Simulation summary

With PET-OMat-S (machine-learned potential), we obtain for Y2Mn3OsSi4 (P-4m2, #115) a K0 of 137 GPa. Calculations on MgCd3SeTe3 (R3m, #160) with PET-OMAD-S (machine-learned potential) yield a K0 of 41 GPa. Calculations on Pd2Pt2Al (I4/mmm, #139) with PET-OMat-S (machine-learned potential) yield a K0 of 189 GPa. With SevenNet-0 (machine-learned potential), we obtain for La2MnCo3P4 (P-4m2, #115) a K0 of 131 GPa. Calculations on NaCuCoTeSe (P3m1, #156) with PET-OMat-S (machine-learned potential) yield a K0 of 36 GPa. Calculations on Ti3Pt4 (I4/mmm, #139) with r2SCAN yield a K0 of 190 GPa. With EAM (force field), we obtain for CoPt2Pd5 (I4/mmm, #139) a K0 of 236 GPa. With PET-OMAD-S (machine-learned potential), we obtain for SrGeTe2 (P4/mmm) a K0 of 36 GPa. Calculations on Al5N2P2As (I-4m2, #119) with PET-OMat-S (machine-learned potential) yield a K0 of 104 GPa. Calculations on BaIn2O4 (R-3m, #166) (keeping the BaBi2O4 lattice) with rev-vdW-DF2 yield a K0 of 33 GPa. Calculations on Cd3Al2S5Se (R3, #146) with SevenNet-l3i5 (machine-learned potential) yield a K0 of 38 GPa. With PET-MAD-S 1.6 (machine-learned potential), we obtain for Nb4Ru4CN3 (P-1, #2) a K0 of 271 GPa. With r2SCAN, we obtain for MgVSe2 (C2/m, #12) a K0 of 74 GPa. With SevenNet-0 (machine-learned potential), we obtain for TiCu3Al2 (P63/mmc, #194) a K0 of 126 GPa. With r2SCAN, we obtain for AgCu4Sn (F-43m, #216) a K0 of 124 GPa. With MACE-MPA-0+D3(BJ) (machine-learned potential), we obtain for Ta4Ir5Bi5 (I-4, #82) a K0 of 113 GPa. Calculations on PtBiS (P213) with PBEsol yield a K0 of 112 GPa. With PET-OMat-S (machine-learned potential), we obtain for CrPt4NiP (P4/mmm, #123) a K0 of 188 GPa. With PET-OMAD-S (machine-learned potential), we obtain for Tl2Se (P-3m1) a K0 of 20 GPa. With PBEsol, we obtain for WCo7 (Fm-3m) a K0 of 256 GPa. With PBEsol, we obtain for Sc4FeZn3 (P4/mmm, #123) a K0 of 92 GPa. With r2SCAN, we obtain for Cs2NiBr5 (P4/mmm, #123) a K0 of 12 GPa. Calculations on Ir3NiSi2 (Ibam, #72) with MACE-MPA-0 (machine-learned potential) yield a K0 of 202 GPa. Calculations on Ti2V3Mo (R-3m) with PBEsol yield a K0 of 174 GPa.